{"formula": "4H-SiC", "case": "pair made of a Cl-for-C substitution and a Mg-for-Si substitution, 4H polytype, charge 0, spin 1/2, on the hexagonal site of C and the quasi-cubic site of Si, about C1 symmetry, nucleus: Cl with 3 Si at 2.21 to 2.47 Å and 1 Mg at 2.32 Å, part of the defect, 2.47 Å from the atom with the most spin", "xc": "HSE06", "site spin magnetisation (Voronoi-cell integration) [electrons]": 0.020, "Ns↑ − Ns↓ in the atom's PAW sphere [electrons]": 0.005, "p contribution to the site's PAW-sphere spin magnetisation [electrons]": 0.005, "d-orbital spin population in the atom's PAW sphere [electrons]": 0.003}
{"formula": "m-HfO₂", "case": "Nb-for-Hf substitution, charge 0, spin 1/2, about C1 symmetry, nucleus: O with 1 Nb at 2.00 Å and 2 Hf at 2.07 to 2.13 Å, 2.0 Å from the atom with the most spin", "xc": "r2SCAN on HSE06 geometries", "site spin magnetisation (Voronoi-cell integration) [electrons]": 0.026}